{"formula": "Pt2SSe2Te", "sg": "Cm", "case": "(010) surface, 3.8 Å film", "xc": "PBEsol", "surface energy [J/m²]": 0.6}
{"formula": "orthorhombic Cd3SeTe2(1 0 0) slab", "sg": "Imm2", "case": "4.5 Å thick", "xc": "MACE-MPA-0 (machine-learned potential)", "surface energy [J/m²]": 0.2}
{"formula": "body-centered tetragonal In(0 0 1) slab", "case": "11.4 Å thick", "xc": "PBEsol", "remark": "doubtful: it includes the strain energy of another functional's geometry", "surface energy [J/m²]": 0.6, "lab value": "In (I4/mmm): mean surface energy = 0.63 J/m² (generally measured just below melting point)"}
{"formula": "brookite O2Ti(0 1 0) slab", "sg": "Pbca", "case": "9.2 Å thick", "xc": "LDA", "electron affinity [eV]": 5.7, "lab value": "O2Ti (rutile, P42/mnm): electron affinity = 4 eV (single crystal, derived from Au barrier height, assuming effective mass 9 m0, Au Schottky barrier)"}
{"formula": "orthorhombic AlAs3GaIn(1 0 0) slab", "sg": "Imm2", "case": "8.2 Å thick", "xc": "PBEsol", "electron affinity [eV]": 4.1}
{"formula": "M-O4TaY(0 1 0) slab", "sg": "C2/c", "case": "16.6 Å thick", "xc": "PBE", "mean distance to the nearest neighbour [Å]": 1.957, "distance between the film's outermost nuclei [Å]": 15.81, "shortest distance between two atoms [Å]": 1.861}
{"formula": "W4Ag", "sg": "I4/mmm", "case": "(110) surface, 6.8 Å film", "xc": "LDA", "work function [eV]": 5.0}
{"formula": "B2 MnNi(1 1 0) slab", "sg": "Pm-3m", "case": "10.3 Å thick", "xc": "r2SCAN", "work function [eV]": 4.6}
{"formula": "orthorhombic AlAsGaSb", "sg": "Pmm2", "case": "substitutional Hg on the Ga site (Hg(Ga)), 1/8 substitution", "xc": "MACE-MPA-0 (machine-learned potential)", "substitution energy [eV]": 0.9}
{"formula": "triclinic Al3GePd2Pt2", "sg": "P1", "xc": "PBEsol", "volume [Å³ per atom]": 15}
{"formula": "monoclinic MoW4(1 1 0) slab", "sg": "C2/m", "case": "8.5 Å thick", "xc": "optB88-vdW", "density of states within about 0.2 eV of the Fermi level [states/eV per atom]": 0.780}
{"formula": "orthorhombic Al3Cu2Ir", "sg": "Cmmm", "case": "neutral Al-site vacancy (V(Al)) (8-fold site), 24-atom supercell, elemental reference states", "xc": "PET-MAD-S 1.6 (machine-learned potential)", "formation energy [eV]": 1.4}